{"formula": "alpha-cristobalite SiO2 (101) surface carrying 4.9 × 10¹⁴ single silanols/cm²", "case": "band of the antisymmetric Si-O stretch of O bonded to two Si (2 modes per cell) at the reacting site after the step O-H* + SiPh(OMe)3 → O-SiPh(OMe)2* + MeOH, cell covering 1.6 square nanometres", "xc": "PBEsol", "remark": "not checked against measurements; another conformer than in r2SCAN+rVV10; the product may have lower forms; rough, from few k-points", "in-plane IR intensity per cell (x + y) [km/mol]": 69}